Simulation summary

[GFN1-xTB (tight binding)] monoclinic ordered InP0.375As0.625 (space group Pm, No. 6), Pm-ordered, unlike-pair fraction 54%: total energy with respect to the Pm configuration with 46% unlike-atom pairs = -2.346 meV per atom